When the gas-phase ligand exchange Ti(CH3)2Cp2 + SiH2Cl2 → Ti(CH3)Cp2Cl + SiH2ClCH3 is calculated with ωB97X-D3(BJ), the r(Ti–Cl) for the bond formed in the first product is 2.32 Å, the Ti–Cl Mayer bond order in the first product (new bond) is 1.06, the net atomic charge of Ti in the first product by Hirshfeld partitioning is 0.32 e, the Si-C bond length in the second product (bond formed by the reaction) is 1.86 Å, the Mayer bond order of the new Si-C bond in the second product is 1.13 and the Hirshfeld charge of the silicon atom in the second product is 0.35 e.
When the product complex of the gas-phase abstraction TiCpCl3 + GeH3 → TiCpCl2 + GeH3Cl (total electron spin 1/2) is calculated with ωB97X-D3(BJ), the Ti-Cl bond length (bond that breaks during the reaction) is 2.55 Å, the bond order (Mayer) of the Ti–Cl bond broken on going from reactants to products is 0.41, the Ge–Cl separation for the bond created by the reaction is 2.22 Å and the Ge-Cl MBO (bond formed on reaction) is 0.78.